DFT results

α-quartz silicon dioxide in P3₂21, B(Si)–N(O) center, charge 0, spin 1, about C1 symmetry, nucleus: O with 2 Si at 1.59 to 1.62 Å, 2.63 Å from the atom with the most spin | DFT-HSE06 (remark: the ground state is unsure; HSE06, which gave the structure, may spread the hole too far) | ¹⁷O A_iso -7.19 MHz | oxygen-17 anisotropic hyperfine constant b, defined by A∥ = a + 2b -2.40 MHz | ¹⁷O quadrupole coupling constant -5.24 MHz | quadrupole asymmetry parameter 0.14 | spin density integrated over the atom's Voronoi cell 0.029 electrons | s-projected spin magnetization within the atom's PAW sphere 0.002 electrons
monoclinic hafnium dioxide in P2₁/c, Co(Hf) center, charge +2, spin 3/2, about C1 symmetry, nucleus: O with 3 Hf at 2.13 to 2.20 Å, 2.9 Å from the atom with the most spin | r2SCAN on HSE06 geometries (remark: a lower, rearranged state exists; the ground state is unsure; in a test radical the isotropic part was over 25% off the all-electron value) | ¹⁷O A_iso -29.2 MHz | oxygen-17 anisotropic hyperfine constant b, defined by A∥ = a + 2b -35.6 MHz